MnFePtNi5 (Pmmm, No. 47); GGA-PBE; net magnetization: 1.25 μB/atom
gamma-titanium aluminide; PET-MAD-S 1.6 (machine-learned potential) (remark: without LO-TO splitting); maximum zone-center phonon frequency (no LO-TO splitting): 334 1/cm
Ca2ZrSnO6 (P4/mmm, No. 123); MACE-MPA-0 (machine-learned potential); average volume per atom: 13.9 Å^3/atom
Ba2SbTaO6 (R-3); MACE-MPA-0 (machine-learned potential) (remark: without LO-TO splitting); maximum zone-center phonon frequency (no LO-TO splitting): 724 1/cm
AgGaSeTe (Cc), +1.2% biaxial strain in the (001) plane; MACE-MPA-0 (machine-learned potential); strain energy Es: 0.957 meV atom⁻¹; avg. in-plane stress (+ = tension): 0.442 GPa
PbSi2Ge3 (I-4m2, No. 119); GGA-PBE (remark: doubtful); electronic DOS in a window of about ±0.2 eV centered on the Fermi energy: 0.059 states/eV per atom
W3SnSe5Te3 (Pm, No. 6), -4.5% uniaxial strain parallel to [010]; vdW-DF2; electronic DOS in a window of about ±0.4 eV centered on the Fermi energy: 0.264 states/eV per atom
KNaH2O2 (Pm, No. 6), at the lattice parameters of RbNaH2O2; GW (G0W0 from PBE); computed Eg^dir: 5.388 eV
ordered Sn0.5Si0.5O2 (P2, No. 3), +2.4% (100) biaxial strain; GGA-PBEsol; conduction-band effective mass: 0.48 mₑ
Sn2GeSe6 (P-31m), +1.2% biaxial strain in the (0001) plane; r²SCAN+D3(BJ); strain component in the direction normal to (0001): -0.943 %
SnIn2Se2Te2, 2D sheet; LDA; electronic DOS in a window of about ±0.2 eV centered on the Fermi energy: 0.328 states/eV per atom
Zr3Si3N8 (R3, No. 146); HSE06@PBE; computed energy gap: 3.86 eV
La2AlGaO6 (R-3, No. 148); GGA-PBEsol (remark: doubtful: the result may have an error that comes from the set-up or the analysis); conduction-band effective mass: 0.90 mₑ
BaSr2Ge3O9 (P4/mmm, No. 123), at the lattice parameters of BaSr2Sn3O9; GGA-PBEsol; computed energy gap: 0.00 eV
TaSi4C5 (R3m, No. 160); PET-OMat-S (machine-learned potential); frequency of the lowest Γ-point optical mode (negative values denote imaginary frequencies): 73.86 1/cm
ordered AlSe0.5S0.5 (R3m, No. 160); LDA (remark: without LO-TO splitting); maximum zone-center phonon frequency (no LO-TO splitting): 480 1/cm